Relaxed structures from a DFT study of an N vacancy near the interface of Al2SiO5 on GaN(0001)

They can include metastable forms and reference structures, such as a clean host or a free molecule. Learned potentials proposed many of the starting structures, and made any amorphous part.

A periodic cell (Al30Ga75H4N74O76Si15, charge -3), relaxed in HSE06:
274
Lattice="11.4785 0 0 -0.4415 11.47 0 0.5053 -0.5656 23.5528" pbc="T T T"
N 10.35 7.791 0.007
N 3.582 0.936 0.069
N 0.467 1.629 0.085
N 8.063 5.548 0.121
N 4.91 6.354 0.065
N 7.264 8.601 0.109
N 9.387 10.841 0.099
N 2.643 3.995 0.172
Ga 1.154 7.764 0.156
Ga 8.465 0.675 0.519
Ga 5.374 1.51 0.485
Ga 7.56 3.738 0.579
Ga 4.454 4.563 0.613
Ga 9.915 6.018 0.608
Ga 5.897 9.859 0.601
Ga 2.773 10.516 0.605
Ga 2.232 2.202 0.706
Ga 10.68 2.949 0.682
Ga 1.315 5.373 0.744
Ga 6.678 6.827 0.663
Ga 3.543 7.661 0.699
Ga 9.046 9.006 0.707
Ga -0.286 11.291 0.697
N 8.484 0.655 2.51
N 5.412 1.433 2.491
N 2.306 2.159 2.647
N 10.695 2.937 2.636
N 7.606 3.717 2.553
N 4.524 4.481 2.599
N 9.843 6.003 2.597
N 6.748 6.785 2.627
N 8.977 9.06 2.647
N 5.876 9.872 2.576
N 2.777 10.593 2.587
N -0.323 11.344 2.639
N 1.432 5.205 2.748
N 3.697 7.552 2.718
N 0.59 8.286 2.692
Ga 6.729 0.175 3.183
Ga 3.653 0.892 3.192
Ga 8.919 2.435 3.182
Ga 5.84 3.21 3.175
Ga 2.765 3.954 3.235
Ga 8.077 5.509 3.189
Ga 4.982 6.263 3.228
Ga 1.891 7.039 3.215
Ga 10.343 7.788 3.21
Ga 7.191 8.575 3.205
Ga 4.103 9.338 3.225
Ga 1.013 10.033 3.205
Ga 9.382 10.854 3.211
Ga 0.543 1.655 3.251
Ga 11.144 4.73 3.254
N 6.735 0.168 5.159
N 3.649 0.911 5.176
N 0.549 1.671 5.219
N 8.933 2.438 5.156
N 5.851 3.204 5.151
N 2.773 3.949 5.214
N 11.139 4.728 5.218
N 8.062 5.501 5.169
N 4.98 6.254 5.199
N 1.895 7.03 5.232
N 10.267 7.802 5.213
N 7.172 8.578 5.181
N 4.093 9.35 5.203
N 1.005 10.113 5.212
N 9.378 10.869 5.182
Ga 11.589 -0.118 5.825
Ga 8.499 0.665 5.794
Ga 5.403 1.433 5.785
Ga 2.324 2.178 5.818
Ga 10.697 2.948 5.795
Ga 7.612 3.716 5.769
Ga 4.531 4.481 5.795
Ga 1.447 5.247 5.782
Ga 9.828 6.021 5.787
Ga 6.733 6.784 5.779
Ga 3.659 7.546 5.787
Ga 0.572 8.318 5.789
Ga 8.944 9.076 5.792
Ga 5.849 9.851 5.8
Ga 2.76 10.603 5.826
N 5.391 1.445 7.746
N 7.611 3.717 7.738
N 9.836 6.024 7.746
N 6.72 6.788 7.743
N 11.569 -0.111 7.812
N 8.505 0.672 7.759
N 2.311 2.181 7.804
N 10.702 2.954 7.761
N 4.517 4.493 7.757
N 1.443 5.253 7.756
N 3.661 7.552 7.758
N 0.574 8.347 7.785
N 8.937 9.086 7.766
N 5.841 9.859 7.767
N 2.755 10.604 7.81
Ga 11.161 4.744 8.346
Ga 8.059 5.52 8.309
Ga 6.727 0.183 8.352
Ga 3.648 0.907 8.414
Ga 0.529 1.676 8.396
Ga 8.942 2.456 8.377
Ga 5.833 3.23 8.365
Ga 2.758 3.988 8.382
Ga 4.955 6.271 8.395
Ga 1.896 7.046 8.362
Ga 10.284 7.816 8.35
Ga 7.167 8.571 8.367
Ga 4.079 9.315 8.42
Ga 9.355 10.855 8.43
Ga 0.994 10.121 8.462
N 8.073 5.539 10.242
N 6.718 0.223 10.283
N 8.951 2.481 10.347
N 5.821 3.254 10.315
N 11.169 4.746 10.308
N 1.899 7.048 10.309
N 10.306 7.809 10.3
N 7.145 8.564 10.313
N 3.642 0.91 10.391
N 0.504 1.681 10.371
N 2.744 3.996 10.358
N 4.944 6.251 10.363
N 4.076 9.293 10.382
N 9.307 10.854 10.422
N 0.976 10.168 10.496
Ga 7.602 3.786 10.85
Ga 9.834 6.035 10.834
Ga 5.406 1.46 10.94
Ga 2.289 2.2 10.879
Ga 1.437 5.296 10.935
Ga 6.72 6.773 10.885
Ga 0.583 8.314 10.923
Ga 5.846 9.879 10.902
Ga 8.441 0.71 10.986
Ga 10.703 3 10.968
Ga 4.503 4.498 11.025
Ga 8.912 9.011 11.008
Ga 11.481 -0.07 11.06
Ga 3.638 7.516 11.093
Ga 2.816 10.584 11.104
H 9.014 8.649 12.494
O 6.011 10.348 12.614
O 2.224 2.118 12.742
O 7.564 3.845 12.696
O 9.789 5.677 12.685
O 6.852 6.428 12.679
O 0.935 8.17 12.737
O 5.447 1.828 12.796
O 1.185 5.457 12.836
O 11.059 0.398 12.917
O 8.335 1.114 12.856
O 11.097 3.168 12.877
O 4.169 4.168 12.896
O 3.55 7.093 12.874
O 3.314 10.452 12.869
Al 7.093 2.289 13.421
Al 0.609 1.789 13.503
Al 11.141 4.845 13.458
Al 8.191 5.449 13.488
Al 3.858 2.256 13.596
Al 2.141 6.663 13.768
Al 9.486 0.239 13.945
O 8.141 10.13 14.004
Si 6.456 10.097 14.101
Si 0.542 8.823 14.162
Al 6.371 7.059 14.288
Si 4.274 4.778 14.422
O 1.331 10.206 14.384
Si 2.865 10.807 14.356
O 10.489 8.91 14.46
O 3.432 0.906 14.614
O 8.141 7.075 14.608
O 5.956 8.663 14.621
O 5.552 5.619 14.816
O 8.711 4.517 14.875
Al 8.834 8.675 14.858
O 7.038 2.444 15.084
O 4.073 3.272 15.117
O 2.945 5.522 15.05
O 1.142 7.546 15.051
O 6.47 -0.276 15.169
O 0.758 1.698 15.171
O 11.175 5.26 15.218
O 9.665 0.807 15.531
O 3.544 10.291 15.806
Si 9.756 4.767 15.999
Al 0.084 6.751 16.417
O 8.604 9.333 16.398
Al 1.014 0.792 16.554
Si 6.6 2.442 16.583
Al 5.619 -0.334 16.667
Al 3.549 2.418 16.733
O 10.119 3.36 16.75
O 5.228 1.528 16.805
O 0.752 10.553 16.802
O 1.788 3.501 16.863
Al 2.791 5.049 16.932
O 9.712 6.113 16.935
Al 9.432 1.434 17.103
O 6.529 3.883 17.239
O 2.644 0.97 17.272
O 1.481 6.189 17.329
Al 2.643 10.647 17.348
O 11.151 8.155 17.358
O 7.662 1.566 17.51
Al 0.244 3.221 17.599
O 3.914 6.57 17.565
O 6.742 6.741 17.71
O 3.956 3.866 17.757
Si 8.145 9.735 17.841
O 6.529 10.168 17.797
O 11.32 1.389 17.852
Si 0.388 9.425 17.929
O 2.027 9.062 18.112
O 4.193 10.813 18.185
O 9.349 -0.252 18.267
Al 8.445 6.71 18.257
Al 2.464 7.34 18.336
Si 5.325 6.857 18.454
Al 5.495 4.074 18.628
O 8.453 8.442 18.763
O 11.32 4.091 19.014
O 4.93 8.278 19.107
O 11.241 10.23 19.131
O 9.192 2.518 19.165
O 8.846 5.259 19.234
Al 5.378 9.992 19.19
Al 10.747 0.179 19.272
Al 7.55 1.788 19.419
O 5.32 5.597 19.512
Si 9.803 4.032 19.581
O 6.173 2.839 19.668
O 2.051 6.905 19.88
O 7.128 0.176 20.056
O 10.675 0.919 20.919
O 5.354 10.007 21.013
O 10.139 3.684 21.184
O 11.43 5.921 21.232
O 1.678 -0.384 21.253
O 7.74 2.188 21.303
O 1.436 2.604 21.342
O 9.326 7.386 21.294
O 2.932 9.131 21.253
O 4.585 2.841 21.438
O 2.234 4.849 21.409
Si 2.307 6.54 21.42
O 6.289 7.546 21.387
O 0.182 8.654 21.363
O 8.01 9.838 21.351
Si 6.237 3.05 21.533
O 6.658 4.598 21.518
O 3.982 6.736 21.531
Si 6.742 10.794 21.478
Al 0.427 4.273 21.647
Al 5.581 5.948 21.632
Al 9.465 2.113 21.668
Al 4.553 8.489 21.662
Al 0.865 1.011 21.777
Si 10.841 7.295 21.814
Al 7.882 8.143 21.772
Si 1.49 9.568 21.797
Al 3.005 3.346 21.876
H 4.005 0.343 22.605
H 9.904 10.191 22.636
H 8.522 5.011 22.655
N 7.187 -0.304 23.238
N 6.298 2.73 23.423
N 9.436 1.891 23.511
N 11.605 4.074 23.53
N 4.708 8.843 23.534
N 1.522 9.556 23.534

A periodic cell (Al60Ga150H8N149O152Si30, charge +3), relaxed in HSE06:
549
Lattice="11.037 11.47 0 -11.92 11.47 0 0.5053 -0.5656 23.5528" pbc="T T T"
N 0.478 1.695 0.043
N -1.131 7.784 0.03
N -4.223 8.573 0.02
N 1.024 10.114 0.013
N -10.436 10.17 0.022
N -8.29 12.394 0.019
N 0.035 13.156 0.049
N -3.419 5.541 0.121
N 7.277 8.678 0.089
N -2.067 10.857 0.063
N 9.407 10.908 0.099
N 3.135 12.401 0.075
N 2.253 15.452 0.101
N -3.815 17.052 0.055
N -1.607 19.349 0.069
N 5.061 6.361 0.206
Ga -7.807 7.543 0.511
Ga -5.588 9.843 0.533
Ga -3.437 12.202 0.486
Ga -6.497 12.988 0.466
Ga -4.339 15.222 0.518
Ga -4.786 6.823 0.643
Ga 5.896 9.925 0.594
Ga -8.612 10.556 0.573
Ga 2.819 10.587 0.63
Ga 7.992 12.17 0.558
Ga 4.93 12.949 0.589
Ga -9.635 13.626 0.647
Ga -1.238 14.496 0.629
Ga 7.095 15.194 0.579
Ga -7.401 16.008 0.639
Ga 4.06 15.987 0.605
Ga 0.991 16.792 0.643
Ga -1.999 17.505 0.616
Ga 0.178 19.833 0.643
Ga -0.87 2.938 0.65
Ga -1.634 5.992 0.66
Ga -2.554 9.076 0.69
Ga -11.774 11.393 0.706
Ga -0.328 11.43 0.701
Ga 1.802 13.686 0.708
Ga -5.05 18.369 0.734
Ga -2.926 20.593 0.75
Ga 1.296 4.893 0.754
Ga 4.023 7.74 0.846
Ga 0.343 8.584 0.816
N -3.886 3.736 2.534
N -7.844 7.574 2.508
N -5.606 9.888 2.5
N -8.693 10.628 2.534
N -3.427 12.165 2.464
N 8.035 12.155 2.523
N -6.497 12.931 2.454
N 4.95 12.919 2.544
N -4.307 15.233 2.495
N -0.795 2.979 2.586
N 1.422 5.277 2.585
N -1.654 6.04 2.595
N -4.752 6.816 2.59
N 0.562 8.343 2.637
N -2.509 9.095 2.608
N 5.843 9.881 2.566
N 2.76 10.624 2.582
N -11.799 11.393 2.622
N -0.327 11.377 2.617
N -9.61 13.686 2.572
N 1.85 13.675 2.627
N -1.224 14.462 2.576
N -7.408 15.986 2.58
N 4.073 15.976 2.565
N 0.999 16.783 2.586
N -2.075 17.527 2.568
N -5.154 18.303 2.647
N 0.142 19.822 2.576
N 3.636 7.587 2.657
N -2.949 20.587 2.66
Ga 0.546 1.706 3.241
Ga 2.782 3.979 3.244
Ga -3.452 5.523 3.202
Ga -6.533 6.3 3.181
Ga 5.003 6.271 3.249
Ga -4.316 8.601 3.201
Ga -7.375 9.347 3.164
Ga -10.447 10.127 3.229
Ga -2.118 10.901 3.216
Ga 9.381 10.911 3.246
Ga -5.186 11.662 3.154
Ga 6.28 11.665 3.216
Ga -8.248 12.401 3.175
Ga 3.194 12.419 3.235
Ga -2.999 13.948 3.164
Ga 8.46 13.935 3.203
Ga -6.057 14.699 3.161
Ga 5.385 14.709 3.199
Ga 2.311 15.483 3.21
Ga -0.761 16.248 3.214
Ga -3.83 16.993 3.213
Ga 1.462 18.551 3.228
Ga -1.617 19.301 3.24
Ga -0.374 4.753 3.258
Ga 1.878 7.053 3.256
Ga -1.238 7.807 3.282
Ga 7.188 8.628 3.256
Ga 4.095 9.411 3.284
Ga 1.019 10.159 3.295
Ga 0.085 13.187 3.253
N -2.55 2.47 5.143
N -3.43 5.528 5.147
N -6.527 6.299 5.132
N -4.309 8.601 5.146
N -7.39 9.358 5.124
N -5.187 11.657 5.112
N -8.275 12.413 5.13
N -2.987 13.94 5.116
N -6.073 14.71 5.113
N 5.393 14.708 5.142
N 0.552 1.705 5.178
N 2.752 3.996 5.167
N -0.332 4.761 5.172
N 4.964 6.296 5.17
N 1.87 7.06 5.175
N -1.208 7.83 5.197
N 7.17 8.609 5.189
N 4.076 9.366 5.202
N -10.472 10.132 5.171
N 0.994 10.126 5.212
N -2.104 10.891 5.156
N 9.381 10.9 5.181
N 6.282 11.656 5.162
N 3.186 12.405 5.179
N 0.098 13.168 5.192
N 2.306 15.466 5.159
N -0.766 16.236 5.155
N -3.854 17 5.154
N 1.442 18.544 5.17
N -1.635 19.307 5.18
Ga 0.114 -0.084 5.828
Ga 2.322 2.203 5.812
Ga -0.785 2.97 5.796
Ga -3.881 3.74 5.782
Ga 4.528 4.506 5.792
Ga 1.433 5.271 5.814
Ga -1.668 6.036 5.796
Ga -4.769 6.811 5.772
Ga 6.736 6.809 5.794
Ga -7.826 7.582 5.798
Ga 3.647 7.57 5.822
Ga 0.558 8.345 5.848
Ga -2.555 9.112 5.808
Ga 8.948 9.107 5.811
Ga -5.639 9.873 5.784
Ga 5.846 9.876 5.834
Ga -8.704 10.625 5.806
Ga -0.35 11.393 5.845
Ga -3.428 12.167 5.784
Ga 8.051 12.163 5.808
Ga -6.512 12.928 5.766
Ga 4.95 12.934 5.798
Ga 1.867 13.692 5.825
Ga -1.228 14.457 5.788
Ga -4.306 15.21 5.77
Ga 4.07 15.992 5.783
Ga 0.999 16.755 5.796
Ga -2.081 17.515 5.786
Ga 0.132 19.822 5.825
Ga 2.755 10.636 5.869
N -0.779 2.975 7.731
N -3.879 3.735 7.723
N 4.507 4.512 7.728
N 1.433 5.278 7.742
N -1.651 6.038 7.722
N -4.774 6.807 7.716
N 6.713 6.802 7.731
N -7.829 7.578 7.74
N -2.547 9.1 7.749
N -5.647 9.872 7.736
N -3.415 12.163 7.73
N 8.057 12.159 7.746
N -6.525 12.935 7.708
N 4.936 12.936 7.735
N -1.22 14.454 7.733
N -4.309 15.208 7.713
N 4.061 15.99 7.726
N 0.999 16.756 7.739
N -2.08 17.516 7.721
N 0.096 -0.091 7.785
N 2.311 2.205 7.766
N 3.64 7.564 7.75
N 0.568 8.358 7.785
N 8.937 9.096 7.755
N 5.827 9.869 7.769
N -8.718 10.623 7.767
N 2.746 10.618 7.812
N -0.351 11.38 7.796
N 1.862 13.681 7.785
N 0.135 19.837 7.772
Ga -3.435 5.537 8.307
Ga -5.193 11.666 8.335
Ga 6.274 11.673 8.349
Ga -3.857 17.006 8.311
Ga 0.529 1.699 8.386
Ga -2.542 2.476 8.371
Ga 2.751 4.004 8.383
Ga -0.332 4.756 8.356
Ga -6.536 6.289 8.399
Ga 4.95 6.286 8.398
Ga 1.886 7.058 8.401
Ga -1.209 7.824 8.365
Ga -4.323 8.586 8.367
Ga 7.164 8.585 8.377
Ga -7.404 9.339 8.433
Ga 4.07 9.326 8.445
Ga -2.127 10.874 8.425
Ga 9.355 10.871 8.419
Ga -8.266 12.397 8.391
Ga 3.196 12.401 8.423
Ga 0.081 13.174 8.398
Ga -2.978 13.948 8.372
Ga -6.084 14.718 8.351
Ga 5.375 14.724 8.364
Ga 2.311 15.484 8.394
Ga -0.761 16.236 8.358
Ga 1.454 18.538 8.388
Ga -1.633 19.3 8.366
Ga -10.475 10.145 8.458
Ga 0.984 10.14 8.486
N -3.417 5.547 10.225
N -3.84 17.019 10.232
N 0.508 1.694 10.343
N -2.531 2.491 10.322
N 2.728 4.005 10.341
N -0.327 4.746 10.294
N 4.938 6.264 10.346
N 1.884 7.049 10.325
N -1.178 7.803 10.292
N -4.331 8.571 10.307
N 7.142 8.57 10.312
N -5.194 11.69 10.258
N 6.262 11.699 10.261
N -2.968 13.964 10.33
N -6.093 14.739 10.289
N 5.364 14.736 10.304
N -0.75 16.231 10.305
N 1.458 18.534 10.318
N -1.602 19.287 10.299
N -6.547 6.264 10.351
N -7.408 9.315 10.395
N 4.066 9.288 10.391
N -2.162 10.861 10.394
N 9.307 10.857 10.39
N -8.264 12.399 10.351
N 3.189 12.385 10.384
N 0.059 13.166 10.357
N 2.297 15.481 10.358
N -10.488 10.181 10.463
N 0.97 10.165 10.489
Ga -3.887 3.791 10.835
Ga -1.66 6.032 10.84
Ga 2.294 2.201 10.86
Ga 1.41 5.29 10.944
Ga -4.768 6.778 10.879
Ga 6.719 6.774 10.881
Ga 0.567 8.318 10.941
Ga -5.627 9.888 10.905
Ga 5.84 9.887 10.898
Ga 7.992 12.186 10.937
Ga -6.494 12.939 10.902
Ga 4.954 12.937 10.931
Ga 1.842 13.682 10.883
Ga -4.315 15.268 10.852
Ga -2.085 17.515 10.851
Ga 0.149 19.806 10.939
Ga -0.783 2.996 10.965
Ga 4.498 4.507 10.992
Ga -2.56 9.022 10.997
Ga 8.915 9.018 10.993
Ga -0.433 11.411 11.049
Ga 11.048 11.402 11.011
Ga -3.467 12.185 10.952
Ga -1.218 14.484 10.973
Ga 4.056 15.981 11.043
Ga 0.993 16.78 10.951
Ga -7.84 7.527 11.109
Ga 3.628 7.507 11.11
Ga -8.664 10.619 11.105
Ga 2.808 10.589 11.107
H -2.384 8.7 12.487
H -2.889 20.108 12.476
O -5.473 10.326 12.625
O 5.985 10.397 12.597
O 2.266 2.034 12.725
O -3.925 3.817 12.678
O -1.731 5.647 12.674
O -4.676 6.386 12.66
O 1.78 13.573 12.739
O -4.327 15.292 12.703
O -2.131 17.147 12.695
O -5.098 17.845 12.66
O 0.554 19.729 12.743
O 4.162 4.143 12.834
O 1.097 5.438 12.829
O 0.904 8.162 12.756
O -3.556 12.533 12.824
O 7.898 12.556 12.802
O -6.418 13.269 12.765
O 4.994 13.289 12.786
O 0.741 16.96 12.849
O -0.389 0.354 12.852
O -0.377 3.126 12.874
O 3.519 7.002 12.877
O 3.265 10.418 12.875
O -8.223 10.664 12.897
O -0.83 11.846 12.905
O -0.816 14.647 12.876
O 3.704 15.637 12.913
O 3.132 18.568 12.892
Al -4.772 13.722 13.402
Al 6.655 13.724 13.385
Al 0.624 1.74 13.479
Al -0.412 4.8 13.481
Al -3.327 5.415 13.478
Al 0.166 13.264 13.507
Al -8.008 13.703 13.5
Al -0.774 16.324 13.474
Al -3.728 16.905 13.501
Al 3.409 13.711 13.59
Al 2.09 6.603 13.744
Al 9.069 11.634 13.806
Al 1.722 18.138 13.789
Al -2.409 11.642 13.888
O -3.313 10.06 14.018
O 8.134 10.089 13.972
Si -5.003 10.043 14.099
Si 6.449 10.091 14.068
Al 6.329 7.054 14.24
Si 0.544 8.795 14.194
Si 0.125 20.321 14.182
Al -5.155 7.022 14.26
Si 4.257 4.756 14.363
O 1.298 10.194 14.436
Si 2.833 10.796 14.358
Si -8.621 10.871 14.422
Si 3.819 16.227 14.446
O -1.42 20.38 14.441
O -10.118 10.214 14.52
O -3.382 7.015 14.588
O -5.543 8.626 14.623
O 5.928 8.662 14.563
O -0.973 8.751 14.601
O 2.983 12.363 14.624
O -3.813 18.509 14.577
O 5.45 5.673 14.812
Al 8.838 8.625 14.788
O -8.366 12.459 14.755
O 5.106 17.052 14.85
O -2.758 4.482 14.853
Al -2.664 8.591 14.874
O -3.2 15.988 14.913
O 2.801 5.274 14.981
O -7.673 14.693 15.005
O 0.871 1.609 15.121
O 1.204 7.526 15.069
O -4.707 13.819 15.08
O 6.621 13.902 15.052
O 3.627 14.715 15.127
O 2.501 16.986 15.103
O 0.717 19.02 15.055
O -5.383 11.124 15.201
O 6.054 11.185 15.159
O 0.325 13.225 15.181
O -0.745 16.76 15.245
O -0.366 5.258 15.261
O 9.282 12.216 15.377
O -2.175 12.19 15.476
O -7.915 10.32 15.845
O 3.526 10.286 15.814
Si -1.817 4.81 16.049
Si -2.149 16.255 16.028
Al 0.055 6.753 16.35
O 8.573 9.153 16.38
Al -8.041 13.581 16.398
Al -0.349 18.269 16.408
O -2.952 9.155 16.452
Al 0.576 12.296 16.548
Si 6.207 13.869 16.542
Al 5.135 11.034 16.604
Si -5.171 13.901 16.561
Al 1.13 1.167 16.717
Al 2.359 4.593 16.687
Al -6.267 11.014 16.665
Al 3.153 13.862 16.718
O -6.463 12.879 16.824
O 4.844 12.963 16.82
O -1.798 14.869 16.844
O -1.87 6.186 16.946
O 0.682 10.589 16.852
O -1.603 3.524 17.006
O -10.722 10.803 17.011
Al 8.963 12.466 16.976
Al -2.402 12.828 17.01
O 1.323 14.994 16.952
Al 2.313 16.521 16.971
O -2.207 17.591 16.989
O 1.271 3.253 17.062
O -5.496 15.345 17.138
O 1.507 6.061 17.188
O 4.106 7.27 17.278
O 2.206 12.45 17.278
O -9.113 12.519 17.308
O 6.178 15.255 17.325
O -0.767 19.732 17.27
O 3.762 3.736 17.447
O -0.232 8.083 17.439
Al -8.86 10.691 17.378
Al 2.639 10.669 17.363
O 0.982 17.675 17.424
O 7.322 12.983 17.459
O -4.072 13.195 17.581
O 6.472 9.999 17.69
Al -0.207 14.724 17.688
O 3.547 15.317 17.749
O 3.392 18.012 17.722
O -4.843 6.771 17.763
Si 8.073 9.58 17.79
Al -0.18 3.202 17.933
O 6.749 6.702 17.86
Al 2.49 7.389 17.922
Si -3.333 9.687 17.87
O -4.952 10.136 17.875
O -0.635 12.87 17.878
Si -0.071 20.973 17.929
O -0.403 1.365 17.952
Si 0.382 9.432 17.959
O -9.488 9.072 18.141
O 2.02 9.104 18.115
Al -3.12 6.753 18.219
O -7.291 10.738 18.199
O 4.2 10.802 18.186
O 8.876 11.058 18.191
O -2.537 11.157 18.192
Si 5.303 7.132 18.339
Al -3.446 18.173 18.28
Al -6.661 15.497 18.41
Al 1.924 18.81 18.457
Si -6.225 6.783 18.553
Al 5.066 15.437 18.639
O 8.438 8.41 18.84
O -3.06 8.431 18.866
O 4.809 5.681 19.191
Al -6.159 9.862 19.156
Al 5.452 10.137 19.225
O -0.248 10.182 19.208
Al 6.962 13.097 19.234
O -0.555 15.592 19.153
O -0.733 21.602 19.235
O -2.819 5.337 19.316
O -6.624 8.175 19.325
Al 10.222 11.522 19.283
Al -1.193 11.608 19.252
O -0.397 4.017 19.448
O 5.097 8.358 19.428
Al -4.393 13.402 19.432
O -3.046 16.8 19.35
O 2.413 6.819 19.53
O -2.703 14.057 19.47
O -5.891 14.35 19.553
O 4.908 16.949 19.58
O -2.589 2.536 19.662
O 5.674 14.15 19.715
Si -2.088 15.585 19.682
Si -2.007 4.097 19.829
O 6.643 11.46 19.766
O 1.65 18.473 20.088
Si 3.458 5.914 20.235
O -4.456 11.793 20.193
O 3.008 4.464 20.624
O -0.839 0.915 20.892
O -5.968 10.006 20.94
O -1.246 12.378 20.895
O 5.339 10.207 21.155
O -2.018 7.223 21.322
O -5.065 7.41 21.306
O 2.97 9.084 21.284
O -8.465 9.159 21.335
O 1.241 11.056 21.33
O -10.187 11.156 21.293
O -4.271 13.906 21.312
O 0.958 14.048 21.323
O -1.748 15.305 21.305
O 1.891 16.207 21.318
O -2.514 18.947 21.333
O 1.343 2.697 21.354
O 0.303 5.874 21.389
O 0.333 8.524 21.404
O -3.347 9.775 21.381
O 8.024 10.066 21.393
Si -4.583 10.785 21.445
O -5.804 16.035 21.395
O -1.657 3.792 21.452
Al 0.178 4.155 21.512
Al -5.775 5.799 21.515
O 4.085 6.679 21.532
O 6.387 7.599 21.468
Al -6.816 8.43 21.494
Al 4.637 8.542 21.458
Si 6.739 11.067 21.487
O 7.023 12.973 21.486
Al 8.836 13.496 21.545
O -7.322 13.716 21.48
Al -2.502 13.655 21.489
O 4.079 13.944 21.47
Si -5.833 14.436 21.495
O 6.225 15.78 21.505
O -0.2 17.513 21.461
Si 2.024 17.831 21.506
O 3.652 18.143 21.517
O -0.127 20.136 21.463
Si 5.689 14.254 21.57
Al 0.03 15.734 21.59
Al 0.801 1.044 21.738
Al 3.115 3.125 21.662
Al -3.491 8.062 21.659
Al 7.96 8.33 21.728
Al 0.372 12.462 21.741
Si -0.499 7.195 21.791
Si 1.548 9.543 21.756
Si -9.901 9.645 21.796
Al 2.569 14.666 21.82
Al 5.709 6.079 21.947
Si -1.019 18.839 21.86
H -1.58 10.221 22.597
H 9.891 10.277 22.635
H 3.622 11.848 22.608
H -7.809 11.865 22.552
H -3.298 16.541 22.591
H -2.921 4.971 22.657
N -4.697 11.135 23.221
N 6.716 11.128 23.37
N -2.461 13.41 23.398
N 8.962 13.365 23.44
N -5.627 14.228 23.426
N 1.896 18.012 23.36
N 3.228 3.442 23.531
N 0.143 4.142 23.505
N -5.982 5.694 23.52
N -6.797 8.746 23.452
N 4.632 8.777 23.504
N 5.84 14.127 23.452
N -0.208 15.662 23.526
